Simulation summary

With PBEsol on r2SCAN geometries, we obtain for a single interstitial Ga atom in a-LaAlO<sub>3</sub> (lowest-energy site per supercell, averaged over supercells) (remark: not checked against measurements; a learned potential made the glass) a transition level above valence band (+3/+1) of 2.05 eV.
Calculations on boron adatom on a free-standing trigonal-prismatic (2H) MoTe<sub>2</sub> monolayer with dielectric-dependent range-separated hybrid r2SCAN yield a highest stable charge of 1 e and a lowest stable charge of -1 e.
With r2SCAN+rVV10, we obtain for one C atom on free-standing monolayer h-BN with a four-atom hole (one N and its three neighbours) whose 6 rim atoms are replaced by O (remark: r2SCAN+rVV10 missed the one such barrier measured; the atom pulls one of the sheet's from its place; the atom falls into the opening, which then holds it; leaving the opening costs more) a barrier to pass through the sheet from where it lands of 0.00 eV.
Calculations on the reaction O-H* + Sn(OMe)4 → O-Sn(OMe)3* + MeOH (first ligand exchange) on OH-covered bixbyite In<sub>2</sub>O<sub>3</sub>(111), bridging OH site density 3.4 per nm² (surface supercell of 1.78 nm²) with r2SCAN+rVV10 yield a zero-point correction to the adsorption energy before reaction of 0.06 eV and a zero-point correction to the reaction energy (from the separated reactants to the separated products) of 0.01 eV.
Calculations on an O atom (bonded to 3 In and 1 Ga; 3.21 Å from the defect) at an O vacancy (charge +2; the missing O was bonded to 2 In and 1 Ga; nearest metals Ga at 2.1 Å, In at 2.4 Å, In at 2.4 Å, Zn at 2.9 Å and In at 3.5 Å) in amorphous In-Ga-Zn-O (In:Ga:Zn = 10:1:1) with r²SCAN (remark: such values missed their lab check; a learned potential made the glass) yield a quadrupole coupling C_Q of ¹⁷O of -4.01 MHz and a field-gradient asymmetry η of 0.25.
With rev-vdW-DF2, we obtain for an ordered monolayer of the carboxylic acid C9H18O2 (R-COOH → RCOO* + H*, R = octyl, H* on a surface anion) on pristine (010) surface of β-Ga<sub>2</sub>O<sub>3</sub> (2.91 molecules per square nanometre, with 2 in the computational cell) a number of gauche bonds in the tails of 0 per cell, a mean number of bonds to the surface of 2 per molecule and a mean bond length from the molecule's O to the surface's Ga of 2.02 Å.
With transition-state theory with Eckart tunneling on ωB97M-V//ωB97X-D3(BJ), we obtain for the gas-phase proton-transfer reaction Al(CH<sub>3</sub>)(NH<sub>2</sub>)<sub>2</sub> + NH<sub>3</sub> → Al(NH<sub>2</sub>)<sub>3</sub> + CH<sub>4</sub> (remark: this method missed its lab check on rates) a log10 of the rate constant in cm³ molecule⁻¹ s⁻¹ (100 °C, high-pressure limit) of -20.2, a log10 of the rate constant in cm³ molecule⁻¹ s⁻¹ (200 °C, high-pressure limit) of -18.8, a log10 of the rate constant in cm³ molecule⁻¹ s⁻¹ (300 °C, high-pressure limit) of -17.8 and a log10 of the rate constant in cm³ molecule⁻¹ s⁻¹ (400 °C, high-pressure limit) of -17.1.
Calculations on the etch step (*O)3Si(OSi(CH3)3) + HF(g) + HF(g) → (*O)3SiF + HF(g) + Si(CH3)3(OH)(g) (HF replacing OSi(CH3)3, with a second HF as the proton's relay) on a-SiO<sub>2</sub> slab with a trimethylsilyloxy surface density of 2.1/nm² and a surface OH density of 2.1/nm² (reaction site: Si, initial bonds to O: 1.59, 1.61, 1.65 and 1.65 Å, bond broken: 1.59 Å, cell area: 1.45 nm²) with HSE06-D3(BJ)//r2SCAN+rVV10 with a CCSD(T) cluster correction (remark: not checked against measurements; one patch of a glass that a learned potential made; one site of one small amorphous model) yield a co-adsorption energy of both molecules before reaction (negative if bound) of -0.85 eV.
With CCSD(T)//ωB97X-D3(BJ), we obtain for the gas-phase dissociative electron attachment e⁻ + LaCl3(NCMe) → LaCl2(NCMe) + Cl⁻ (NCMe: acetonitrile) (remark: not checked against measurements) a thermochemical threshold energy at 0 K of 1.59 eV.
With HISS + transition-state theory with r2SCAN prefactors, we obtain for H interstitial in amorphous InGaZnO<sub>4</sub> (168-atom supercell, sample 5) (remark: a learned potential made the glass; the activation energy is too high, to judge by measurements) an activation energy of the defect's diffusivity (charge +1, 100 to 400 °C) of 1.09 eV and a log10 of the diffusivity's Arrhenius prefactor in cm²/s (charge +1, 100 to 400 °C) of -2.7.
With r2SCAN with HSE06 band edges, we obtain for Rh on Dy's site in Dy2O3 (Ia-3) (on the 8a site with 6 O neighbours at a mean 2.28 Å, with the pure elements as reservoirs) (remark: the guest's 4f shell is frozen; not checked against measurements) a formation energy with Fermi level in mid gap of 8.21 eV and a most stable charge with Fermi level in mid gap of 0.00 e.
With PBEsol (partly with r2SCAN force constants) + T-matrix and Boltzmann transport, we obtain for a H-for-N substitution (H<sub>N</sub>) in β-Si<sub>3</sub>N<sub>4</sub> (No. 176) (H_N on the 2c site (3-fold axis), q = -2, relaxed to H_i beside V_N, phonon–carrier scattering neglected, 1e20 cm^-3, directional average) (remark: the same calculation in r2SCAN missed its lab check on dopants that give free carriers; the defect's scattering is probably a little low; this method makes the pure crystal's conductivity far too high; rough, as an atom is too loosely held to be harmonic) an added thermal resistivity at 300 K of 6.7 m K/kW.
With r2SCAN-D4/SMD//B3LYP-D4, we obtain for the aqueous cleavage of the Si-N bond of SiF3-NHSi(OH)3 (a cluster model of silicon nitride) by H3PO4 (3 further explicit waters, etchant at 1 mol/L, associative path) (remark: this method missed its lab check) a Gibbs energy of the fourth transition state relative to the separated reactants (H transfer, 25 °C) of -32.4 kJ/mol, a Gibbs energy of the fourth intermediate relative to the separated reactants (adduct, 25 °C) of -31.1 kJ/mol, a Gibbs energy of the fifth transition state relative to the separated reactants (Si-N breaks, 25 °C) of -4.8 kJ/mol and a Gibbs energy of the product complex relative to the separated reactants (25 °C) of -51.6 kJ/mol.
Calculations on the gas-phase dissociative ionization e⁻ + Ge(hmds)(OH) → Ge(hmds) + OH⁺ + 2 e⁻ (hmds: bis(trimethylsilyl)amido) with r2SCAN-D4//ωB97X-D3(BJ) (remark: not checked against measurements) yield a thermochemical threshold energy at 0 K of 17.27 eV.
With r2SCAN+rVV10//rev-vdW-DF2, we obtain for adsorbed N<sub>2</sub>H<sub>4</sub> → adsorbed NH<sub>2</sub>NH + adsorbed H on Ir(111) bearing 2.5 Me-amd ligands per nm² (1.61 nm² cell, Me-amd: N,N'-dimethylacetamidinate) (remark: the same calculation in rev-vdW-DF2 missed its lab check on clean surfaces' barriers; any barrier to entering the layer is left out) an energy of the transition state relative to the gas-phase reactant of -0.75 eV.
With r²SCAN, we obtain for a Ga atom (bonded to 5 O at 1.87 to 1.99 Å) in amorphous In-Ga-O with In:Ga = 1:5 (quenched, defect-free, sample ID 4) (remark: such values missed their lab check; a learned potential made the glass) a quadrupole coupling C_Q of ⁷¹Ga of 9.6 MHz and a field-gradient asymmetry η of 0.62.